When Mg₂O₄Ti (#74) is calculated with HSE06, the V/N is 10.7 Å3/atom.

When BSn₃Zr₅ (#193) (uniaxial strain ∥ [11̄00]: -0.5%) is calculated with r2SCAN, the V/N is 20.5 Å3/atom.